{"formula": "amorphous indium-gallium oxide (1:1 In:Ga)", "case": "O atom (bonded to 4 In; to 3 In without the defect; 3.73 Å from the defect) at interstitial H (charge -1; as a hydroxyl; nearest metals Ga at 2.4 Å, In at 2.5 Å, In at 2.6 Å, Ga at 2.6 Å and Ga at 2.8 Å)", "xc": "HSE06 on r²SCAN geometries", "remark": "such values missed their lab check; a learned potential made the glass; it may ionize in a larger cell; metals trap two of the electrons, and in HSE06 such forms are almost never as stable as charge +1; includes a lasting rearrangement of the glass", "¹⁷O quadrupole coupling constant (C_Q) [MHz]": -3.57}
{"formula": "amorphous indium-gallium oxide (1:2 In:Ga)", "case": "O atom (bonded to 3 In and 1 Ga at 1.93 to 2.33 Å), melt-quench model no. 8, without defects", "xc": "HSE06 on r²SCAN geometries", "remark": "such values missed their lab check; a learned potential made the glass", "¹⁷O quadrupole coupling constant (C_Q) [MHz]": 2.49}
{"formula": "amorphous indium-zinc oxide (1:2 In:Zn)", "case": "O atom (bonded to 2 In and 2 Zn; 3.01 Å from the defect) at an O vacancy holding one H (charge +1; as H on metal; the missing O was bonded to 3 Zn; nearest metals Zn at 1.7 Å, Zn at 1.8 Å, Zn at 2.7 Å, Zn at 2.9 Å and Zn at 3.2 Å)", "xc": "HSE06 on r²SCAN geometries", "remark": "such values missed their lab check; a learned potential made the glass", "¹⁷O quadrupole coupling constant (C_Q) [MHz]": 2.41}
{"formula": "amorphous In-Zn oxide (In:Zn = 2:1)", "case": "O atom (bonded to 3 In and 1 Zn at 1.94 to 2.21 Å), defect-free, quenched sample 6", "xc": "DFT (r2SCAN)", "remark": "such values missed their lab check; a learned potential made the glass", "¹⁷O quadrupole coupling constant (C_Q) [MHz]": -2.16, "electric-field-gradient (EFG) asymmetry η": 0.89}
{"formula": "amorphous gallium-zinc oxide (1:1 Ga:Zn)", "case": "O atom (bonded to 1 Ga and 2 Zn; 2.74 Å from the defect) at an O vacancy holding one H (charge +1; as H on metal; the missing O was bonded to 2 Ga and 1 Zn; nearest metals Ga at 1.5 Å, Ga at 2.1 Å, Zn at 2.3 Å, Ga at 3.3 Å and Ga at 3.4 Å)", "xc": "DFT (r2SCAN)", "remark": "such values missed their lab check; a learned potential made the glass", "¹⁷O quadrupole coupling constant (C_Q) [MHz]": -2.86, "electric-field-gradient (EFG) asymmetry η": 0.47}
{"formula": "a-In–Ga–Zn–O with cation ratio In:Ga:Zn = 1:2:1", "case": "O atom (bonded to 1 In, 1 Ga and 1 Zn; 3.26 Å from the defect) at an O vacancy holding one H (charge +1; as H on metal; the missing O was bonded to 1 In, 1 Ga and 1 Zn; nearest metals Ga at 1.8 Å, Zn at 2.3 Å, In at 2.6 Å, Ga at 3.2 Å and Zn at 3.3 Å)", "xc": "HSE06 on r²SCAN geometries", "remark": "such values missed their lab check; a learned potential made the glass", "¹⁷O quadrupole coupling constant (C_Q) [MHz]": 5.16}
{"formula": "a-In–Ga–Zn–O with cation ratio In:Ga:Zn = 2:3:1", "case": "O atom (bonded to 2 In and 1 Ga; to 3 In and 1 Ga without the defect; 3.43 Å from the defect) at interstitial H (charge -1; as a hydroxyl; nearest metals In at 2.6 Å, Ga at 2.6 Å, In at 2.7 Å, Ga at 2.8 Å and In at 2.8 Å)", "xc": "DFT (r2SCAN)", "remark": "such values missed their lab check; a learned potential made the glass; metals trap two of the electrons, and in HSE06 such forms are almost never as stable as charge +1; includes a lasting rearrangement of the glass", "¹⁷O quadrupole coupling constant (C_Q) [MHz]": 5.21, "electric-field-gradient (EFG) asymmetry η": 0.55}
{"formula": "amorphous indium-gallium oxide (2:1 In:Ga)", "case": "O atom (bonded to 3 In and 1 Ga; to 2 In and 1 Ga without the defect; 2.82 Å from the defect) at an O vacancy holding one H (charge +1; as H on metal; the missing O was bonded to 2 In and 2 Ga; nearest metals In at 1.9 Å, Ga at 2.0 Å, In at 2.1 Å, Ga at 2.9 Å and Ga at 3.6 Å)", "xc": "DFT (r2SCAN)", "remark": "such values missed their lab check; a learned potential made the glass; includes a lasting rearrangement of the glass", "¹⁷O quadrupole coupling constant (C_Q) [MHz]": -3.29, "electric-field-gradient (EFG) asymmetry η": 0.63}
{"formula": "a-In–Ga–Zn–O with cation ratio In:Ga:Zn = 10:1:1", "case": "O atom (bonded to 3 In at 2.02 to 2.18 Å), melt-quench model no. 5, without defects", "xc": "DFT (r2SCAN)", "remark": "such values missed their lab check; a learned potential made the glass", "¹⁷O quadrupole coupling constant (C_Q) [MHz]": 2.33, "electric-field-gradient (EFG) asymmetry η": 0.78}
{"formula": "a-In–Ga–Zn–O with cation ratio In:Ga:Zn = 5:1:6", "case": "O atom (bonded to 1 In and 3 Zn; 3.77 Å from the defect) at an O vacancy with one H 2.6 Å away (charge -1; as H on metal; the missing O was bonded to 2 In and 2 Zn; the metals nearest to the vacant site are In at 1.6 Å, In at 1.9 Å, Zn at 2.6 Å, Zn at 2.7 Å and Zn at 2.9 Å)", "xc": "DFT (r2SCAN)", "remark": "such values missed their lab check; a learned potential made the glass; it may ionize in a larger cell; metals trap two of the electrons, and in HSE06 such forms are almost never as stable as charge +1", "¹⁷O quadrupole coupling constant (C_Q) [MHz]": -3.40, "electric-field-gradient (EFG) asymmetry η": 0.49}
{"formula": "amorphous In-Ga-Zn oxide (In:Ga:Zn = 2:1:3)", "case": "O atom (bonded to 2 In, 1 Ga and 1 Zn; 3.47 Å from the defect) at interstitial H (charge -1; as H on metal; nearest metals Zn at 1.6 Å, Zn at 1.7 Å, Zn at 2.8 Å, Zn at 2.8 Å and Ga at 3.0 Å)", "xc": "LAK on r²SCAN geometries", "remark": "such values missed their lab check; a learned potential made the glass; usually not the lowest form at this charge; the sign means little, as η is near 1", "¹⁷O quadrupole coupling constant (C_Q) [MHz]": -1.31}
{"formula": "amorphous In2O3", "case": "O atom (bonded to 4 In; 2.93 Å from the defect) at two interstitial H from a split H2 (charge 0; as one H on metal and a hydroxyl; the metals nearest to either H are In at 1.9 Å, In at 2.1 Å, In at 2.6 Å, In at 2.6 Å and In at 3.1 Å)", "xc": "DFT (r2SCAN)", "remark": "such values missed their lab check; a learned potential made the glass; includes a lasting rearrangement of the glass", "¹⁷O quadrupole coupling constant (C_Q) [MHz]": 2.92, "electric-field-gradient (EFG) asymmetry η": 0.50}
{"formula": "amorphous gallium-zinc oxide (5:1 Ga:Zn)", "case": "O atom (bonded to 3 Ga; to 3 Ga and 1 Zn without the defect; 2.78 Å from the defect) at an O vacancy (charge 0; the missing O was bonded to 3 Ga and 1 Zn; nearest metals Ga at 1.6 Å, Ga at 1.8 Å, Ga at 2.1 Å, Zn at 2.7 Å and Ga at 3.5 Å)", "xc": "LAK on r²SCAN geometries", "remark": "such values missed their lab check; a learned potential made the glass", "¹⁷O quadrupole coupling constant (C_Q) [MHz]": 3.51}
{"formula": "am-InGaZnO₄", "case": "O atom (bonded to 2 In and 1 Ga; 3.26 Å from the defect) at an O vacancy holding one H (charge -1; as H on metal; the missing O was bonded to 1 In, 1 Ga and 1 Zn; nearest metals Ga at 1.7 Å, Zn at 1.7 Å, In at 2.4 Å, Ga at 2.6 Å and In at 2.9 Å)", "xc": "DFT (r2SCAN)", "remark": "such values missed their lab check; a learned potential made the glass; it may ionize in a larger cell; metals trap two of the electrons, and in HSE06 such forms are almost never as stable as charge +1", "¹⁷O quadrupole coupling constant (C_Q) [MHz]": 5.43, "electric-field-gradient (EFG) asymmetry η": 0.50}
{"formula": "amorphous gallium-zinc oxide (1:5 Ga:Zn)", "case": "O atom (bonded to 1 Ga and 3 Zn; to 1 Ga and 2 Zn without the defect; 3.61 Å from the defect) at interstitial H (charge -1; as a hydroxyl; nearest metals Zn at 2.4 Å, Zn at 2.5 Å, Zn at 2.5 Å, Zn at 2.6 Å and Ga at 2.8 Å)", "xc": "HSE06 on r²SCAN geometries", "remark": "such values missed their lab check; a learned potential made the glass; metals trap two of the electrons, and in HSE06 such forms are almost never as stable as charge +1; includes a lasting rearrangement of the glass; the sign means little, as η is near 1", "¹⁷O quadrupole coupling constant (C_Q) [MHz]": 3.16}
{"formula": "amorphous indium-gallium oxide (1:5 In:Ga)", "case": "O atom (bonded to 1 In and 2 Ga at 1.85 to 2.23 Å), melt-quench model no. 5, without defects", "xc": "HSE06 on r²SCAN geometries", "remark": "such values missed their lab check; a learned potential made the glass", "¹⁷O quadrupole coupling constant (C_Q) [MHz]": 4.66}